Calculated properties

Co3Pt3Ni [R3m]
functional: PBEsol
lattice constant a: 2.645 Å
lattice constant c: 44.23 Å